Computed values

| crystal | space group | system | method | remark | result |
|---|---|---|---|---|---|
| K₂LaTlI₆ | R3, #146 | - | PBEsol | doubtful | me* 2.06 m_e |
| MoW₂Ru₉ | P-3m1, #164 | - | PBEsol+DMFT | - | largest lasting magnetic moment of any d shell in the paramagnetic regime 0.134 μ_B; highest instantaneous on-site magnetic moment of the d electrons 1.768 μ_B; quasiparticle mass renormalization 1.176 |
| Ti3ZnN | P63/mmc | - | rMS-RPBEl | - | atomic volume 13.8 Å³/atom |
| Co₄PtNi | P6/mmm, #191 | at 3 GPa | r2SCAN+rVV10 | - | atomic volume 11.5 Å³/atom |
| ordered Ta₁.₅Nb₀.₅C | Pm, #6 | - | SCAN | doubtful: it includes the strain energy of another functional's geometry | ΔEf -0.62 eV/atom |
| Ba₃Y₄O₉ | R-3, #148 | using the Ba₃In₄O₉ cell parameters | r2SCAN | without LO-TO splitting | maximum zone-center phonon frequency (no LO-TO splitting) 786 cm^-1 |
| BaPtZn | P63/mmc | -1% uniaxial strain along [11-20] | HSE06 | - | computed bandgap 0.00 eV |
| BaIr₂Cu | R3m, #160 | - | LDA | - | electronic DOS in a window of about ±0.2 eV centered on the Fermi energy 1.079 states/eV per atom; average vF 2.423 10⁵ m/s |